Simulation summary

[HSE06] monoclinic ZrO2, complex of a substitutional gallium impurity at the zirconium site and a fluorine interstitial defect, in its lowest form at each charge (remark: not checked against measurements): (0/2-) defect level above the top of the valence band = 2.10 eV, pressure coefficient of the energy separation from the VBM up to the (0/-2) level = -17 meV/GPa, pressure coefficient of the (0/-2) transition level relative to the conduction band, as depth below the CBM = 14 meV/GPa
[DD-r²SCAN] alpha-Al2O3 (R-3c), aluminum self-interstitial, net spin 1 μB at charge 0 and 0 μB at charge -1, in a metastable form at charge 0: (0/1-) defect level above the top of the valence band = 8.33 eV, (0/1-) defect level below the bottom of the conduction band = 1.82 eV
[r2SCAN] zinc-blende InP (F-43m), Pt on In's site, net spin 3 μB at charge 0 and 2 μB at charge -1 (remark: the spin is unsure; this method missed its lab check): (0/1-) defect level above the top of the valence band = 0.64 eV, (0/1-) defect level below the bottom of the conduction band = 0.38 eV
[rev-vdW-DF2] isolated Pt adatom on an unsupported 1T-ZrS2 monolayer (remark: at one charge the adatom has sunk in, nearly as a split interstitial; one charge is never the lowest in HSE06 (negative U); such values missed their lab check): (2+/1+) defect level above the top of the valence band = -0.29 eV, (2+/1+) defect level below the bottom of the conduction band = 1.42 eV, (+2/+1) transition level referenced to vacuum = -6.88 eV
[DD-RSH-CAM] diamond-cubic Ge (Fd-3m), Nb on Ge's site (remark: an unsure finite-size correction; spin-orbit coupling matters here, and is left out; less sure for a partly filled d or f shell; a charge may not be stable; this method missed its lab check): (1+/0) defect level above the top of the valence band = 0.06 eV, (0/1-) defect level above the top of the valence band = 0.11 eV, (0/1-) defect level below the bottom of the conduction band = 0.60 eV
[HISS] hexagonal La2O3 (P-3m1), substitutional scandium impurity at the lanthanum site, net spin 0 μB at charge 0 and 1 μB at charge -1 (remark: the host itself traps this carrier about as well; this method missed its lab check): (0/1-) defect level above the top of the valence band = 5.55 eV, (0/1-) defect level below the bottom of the conduction band = 0.34 eV
[HSE06] zinc-blende SiGe, complex of a hydrogen interstitial defect and an oxygen interstitial defect, an ordered alloy, net spin 1 μB at charge 0 and 0 μB at charge -1 (remark: one charge is never the lowest (negative U)): (0/1-) defect level above the top of the valence band = 0.47 eV, (0/1-) defect level below the bottom of the conduction band = 0.62 eV
[r²SCAN with HSE06 band edges] Aurivillius-phase SrBi2Ta2O9 (Cmc21), nitrogen interstitial defect (remark: a lower state may be missing; the host's gap is unsure): (3+/0) defect level above the top of the valence band = 2.04 eV, (3+/0) defect level below the bottom of the conduction band = 1.73 eV, (0/1-) defect level above the top of the valence band = 2.23 eV, (0/1-) defect level below the bottom of the conduction band = 1.54 eV, (1-/3-) defect level above the top of the valence band = 3.23 eV, (1-/3-) defect level below the bottom of the conduction band = 0.54 eV
[DD-r²SCAN] beta-Si3N4, complex of a substitutional aluminum impurity at the silicon site and a silicon-on-nitrogen antisite, on the N site with 3 Si neighbours at a mean 1.73 Å, net spin 1 μB at charge +1 and 0 μB at charge 0 (remark: one charge is never the lowest (negative U); the pair isn't bound at some charges): (1+/0) defect level above the top of the valence band = 2.32 eV, (1+/0) defect level below the bottom of the conduction band = 4.63 eV
[HSE06] Mg3CdTe4 (P-43m), Ti on Cd's site, an ordered alloy (remark: spin-orbit coupling matters here, and is left out; less sure for a partly filled d or f shell; a charge may not be stable; the host's gap may be too narrow; this method missed its lab check): (2+/1+) defect level above the top of the valence band = 0.05 eV, (2+/1+) defect level below the bottom of the conduction band = 2.70 eV
[DD-RSH-CAM + a hydrogenic model with r²SCAN's band mass] BiSbTe3 (P2/m), substitutional chlorine impurity at the tellurium site, an ordered alloy, on the 1e site with 2 Sb + 4 Bi neighbours at a mean 3.23 Å (remark: an unsure finite-size correction; spin-orbit coupling matters here, and is left out; this method missed its lab check): (1+/0) defect level above the top of the valence band = 0.47 eV, (1+/0) defect level below the bottom of the conduction band = 0.00 eV
[r2SCAN] wurtzite AlN, complex of a substitutional sulfur impurity at the nitrogen site and a substitutional titanium impurity at the aluminum site, in its lowest form at each charge (remark: the pair may not be bound; not checked against measurements): (2+/1+) defect level above the top of the valence band = 2.21 eV, pressure coefficient of the energy separation from the VBM up to the (+2/+1) level = 6 meV/GPa, pressure coefficient of the (+2/+1) transition level relative to the conduction band, as depth below the CBM = 36 meV/GPa
[HSE06] monoclinic HfO2 (P21/c), W on Hf's site next to interstitial H, net spin 0 μB at charge +3 and 1 μB at charge +2 (remark: the pair isn't bound at some charges): (3+/2+) defect level above the top of the valence band = 2.62 eV, (3+/2+) defect level below the bottom of the conduction band = 3.10 eV
[G₀W₀@r²SCAN + r²SCAN relaxation energies] MgAl2O4 spinel, tungsten interstitial defect (remark: a lower state may be missing; the guest may have taken a host atom's site; spin-orbit coupling matters here, and is left out; less sure for a partly filled d or f shell; an unsure finite-size correction; the host's gap may be too narrow; not converged with the cell's size; not checked against measurements): (6+/5+) defect level above the top of the valence band = 1.50 eV
[HSE06] YAG (Y3Al5O12), substitutional iridium impurity at the yttrium site (remark: spin-orbit coupling matters here, and is left out; less sure for a partly filled d or f shell; a charge may not be stable; the carriers may be the host's own; the host's gap may be too narrow): (3+/2+) defect level above the top of the valence band = 0.18 eV, (3+/2+) defect level below the bottom of the conduction band = 6.11 eV
[DD-RSH-CAM] Zn4SeS3 (P-43m), substitutional boron impurity at the selenium site, an ordered alloy: (3+/1+) defect level above the top of the valence band = 1.48 eV, (3+/1+) defect level below the bottom of the conduction band = 2.22 eV, (1+/1-) defect level above the top of the valence band = 1.64 eV, (1+/1-) defect level below the bottom of the conduction band = 2.07 eV, (1-/2-) defect level above the top of the valence band = 2.95 eV, (1-/2-) defect level below the bottom of the conduction band = 0.75 eV
[r²SCAN+rVV10] Zn-for-S substitution in a freestanding 2H-phase WS2 monolayer (remark: such values missed their lab check): (1+/0) defect level above the top of the valence band = 0.27 eV, (1+/0) defect level below the bottom of the conduction band = 1.71 eV, (+1/0) transition level referenced to vacuum = -5.69 eV, (0/1-) defect level above the top of the valence band = 1.57 eV, (0/1-) defect level below the bottom of the conduction band = 0.40 eV, (0/-1) transition level referenced to vacuum = -4.38 eV
[r²SCAN+rVV10] Nb_Mo+O_Se complex, two substituents on neighbouring sites, in isolated free-standing monolayer 2H-MoSe2 (remark: such values missed their lab check): (1+/0) defect level above the top of the valence band = -0.30 eV, (1+/0) defect level below the bottom of the conduction band = 1.87 eV, (+1/0) transition level referenced to vacuum = -5.88 eV, (0/1-) defect level above the top of the valence band = 0.52 eV, (0/1-) defect level below the bottom of the conduction band = 1.05 eV, (0/-1) transition level referenced to vacuum = -5.06 eV
[r²SCAN+rVV10 with HSE06 band edges] Al2SbAs (P-4m2), O on Sb's site, an ordered alloy (remark: spin-orbit coupling matters here, and is left out; this method missed its lab check): (1+/1-) defect level above the top of the valence band = 0.52 eV, (1+/1-) defect level below the bottom of the conduction band = 0.82 eV
[DD-RSH-CAM] hexagonal MoTe2, substitutional bismuth impurity at the molybdenum site (remark: spin-orbit coupling matters here, and is left out; this method missed its lab check): (1-/2-) defect level above the top of the valence band = 0.78 eV, (1-/2-) defect level below the bottom of the conduction band = 0.36 eV
[HISS] alpha-GaN, complex of a substitutional aluminum impurity at the gallium site and a substitutional phosphorus impurity at the nitrogen site, net spin 1 μB at charge +1 and 0 μB at charge 0 (remark: the pair isn't bound at some charges; this method missed its lab check): (1+/0) defect level above the top of the valence band = 0.40 eV, (1+/0) defect level below the bottom of the conduction band = 3.66 eV
[r²SCAN with HSE06 band edges] MgZn3Se4 (P-43m), platinum interstitial defect, an ordered alloy (remark: a lower state may be missing; spin-orbit coupling matters here, and is left out; less sure for a partly filled d or f shell; the host's gap may be too narrow): (2+/1+) defect level above the top of the valence band = 0.33 eV, (2+/1+) defect level below the bottom of the conduction band = 2.31 eV, (1+/0) defect level above the top of the valence band = 0.72 eV, (1+/0) defect level below the bottom of the conduction band = 1.92 eV
[r²SCAN with HSE06 band edges] rutile MgF2 (P42/mnm), interstitial Pt (remark: a lower state may be missing; spin-orbit coupling matters here, and is left out; less sure for a partly filled d or f shell; an unsure finite-size correction; the carriers may be the host's own; a charge may not be stable; the host's gap may be too narrow): (4+/3+) defect level above the top of the valence band = 1.07 eV, (4+/3+) defect level below the bottom of the conduction band = 8.40 eV
[HSE06] rhombohedral LaAlO3 (R-3c), complex of a substitutional hafnium impurity at the aluminum site and a substitutional strontium impurity at the lanthanum site, in its lowest form at each charge (remark: not checked against measurements): (2+/1+) defect level above the top of the valence band = 0.04 eV
[HSE06] low quartz (SiO2), complex of a substitutional carbon impurity at the oxygen site and a copper interstitial defect, in its lowest form at each charge (remark: not checked against measurements): (0/1-) defect level above the top of the valence band = 5.27 eV, pressure coefficient of the energy separation from the VBM up to the (0/-1) level = -10 meV/GPa, pressure coefficient of the (0/-1) transition level relative to the conduction band, as depth below the CBM = 116 meV/GPa
[r2SCAN] 4H-SiC, complex of a substitutional boron impurity at the silicon site and a carbon-on-silicon antisite, in its lowest form at each charge (remark: the pair may not be bound; its two charges lie on unlike sites or axes; not checked against measurements): (0/1-) defect level above the top of the valence band = 0.56 eV, pressure coefficient of the energy separation from the VBM up to the (0/-1) level = -16 meV/GPa, pressure coefficient of the (0/-1) transition level relative to the conduction band, as depth below the CBM = 18 meV/GPa
[DD-RSH-CAM] zinc-blende CdS, substitutional iridium impurity at the cadmium site (remark: spin-orbit coupling matters here, and is left out; less sure for a partly filled d or f shell; a charge may not be stable): (3+/2+) defect level above the top of the valence band = 0.26 eV, (3+/2+) defect level below the bottom of the conduction band = 2.42 eV
[HISS] rutile (TiO2), substitutional iridium impurity at the titanium site, net spin 2 μB at charge +3 and 3 μB at charge +2 (remark: the spin is unsure; depends on the cell's size; the host itself traps this carrier about as well; this method missed its lab check): (3+/2+) defect level above the top of the valence band = 0.59 eV, (3+/2+) defect level below the bottom of the conduction band = 3.57 eV
[DD-RSH-CAM] Al4Sb3As (P-43m), Hf on Al's site, an ordered alloy (remark: spin-orbit coupling matters here, and is left out; less sure for a partly filled d or f shell; this method missed its lab check): (1+/0) defect level above the top of the valence band = 1.12 eV, (1+/0) defect level below the bottom of the conduction band = 0.36 eV
[DD-r²SCAN] zinc-blende GaP, substitutional silver impurity at the gallium site, in its lowest form at each charge (remark: not checked against measurements): (1-/2-) defect level above the top of the valence band = 0.88 eV, pressure coefficient of the energy separation from the VBM up to the (-1/-2) level = 5 meV/GPa, pressure coefficient of the (-1/-2) transition level relative to the conduction band, as depth below the CBM = -23 meV/GPa
[HSE06] 1T-HfS2 (P-3m1), substitutional copper impurity at the hafnium site (remark: less sure for a partly filled d or f shell; a lower state may be missing; this method missed its lab check): (1-/2-) defect level above the top of the valence band = 0.80 eV, (1-/2-) defect level below the bottom of the conduction band = 1.06 eV
[HISS] cubic diamond (C), complex of a carbon self-interstitial and a hydrogen interstitial defect, net spin 0 μB at charge +1 and 1 μB at charge 0 (remark: this method missed its lab check): (1+/0) defect level above the top of the valence band = 1.30 eV, (1+/0) defect level below the bottom of the conduction band = 4.72 eV